DFT results

Compound, Symmetry, Case, Functional, Result
CuMgO2(001), No. 141, 4.5 Å film, DFT (LDA), WF 5.1 eV
Al10RuTi5, No. 99, -, DFT-r2SCAN, ΔEf -0.5 eV atom⁻¹